Computed values

[TM] NbMoS₃Se (space group Pm), 2D sheet, 1L (remark: doubtful): workfunction = 5.8 eV
[PBEsol] Ti₃SnC (space group Cmcm), neutral tin on the carbon site, 30-site supercell, all Δμ = 0 relative to the elemental phases: E_form = 6.4 eV
[PBEsol] (100) Ti₂Ru surface (space group I4/mmm), 7.6 Å thick: average DOS within approximately ±0.2 eV of the Fermi level = 1.045 states/eV per atom
[PBEsol] Sc5BiTe4 (space group Immm), neutral N interstitial, 30-atom cell: average DOS within approximately ±0.4 eV of the Fermi level = 0.591 states/eV per atom
[HSE06] (110) Sc₃AuGa₂ surface (space group P4/mmm), 7.2 Å thick: workfunction = 4.0 eV
[r²SCAN] MgGaAlO4 (space group C2/m), Cd substituting for Ga, 1 in 6: net spin magnetic moment per cell = 1 μ_B, largest on-site spin moment = 0.262 μ_B
[HSE06] SrYPt₂P₂ (space group P-3m1), neutral boron interstitial, 24-atom host supercell: average DOS within approximately ±0.4 eV of the Fermi level = 0.258 states/eV per atom
[HISS] AuBiTe, thin film exposing the (001) face, thickness: approx. 10 Å, indexing: ordered cell, substitution: In for outermost Bi: ionization energy = 4.8 eV
[vdW-DF-cx] (100) YZrAs surface (space group P4/nmm), 4.1 Å thick (remark: doubtful: it includes the strain energy of another functional's geometry): surface energy γ = 1.6 J/m²
[HSE06] FeCo3Ni3 (space group P63/m), (0001) surface, 10.0 Å film: net magnetic moment μ = 1.6 Bohr magnetons per atom
[optPBE-vdW] In3Ga5Sb8 (space group P-4m2), neutral In vacancy (site 1 of 2), 32-atom cell, from the pure elements (remark: doubtful: it includes the strain energy of another functional's geometry): E_form = 0.9 eV
[PBEsol] NaLuRuH₆ (space group F-43m), neutral lutetium vacancy defect, 36-site supercell, all Δμ = 0 relative to the elemental phases: E_form = 8.7 eV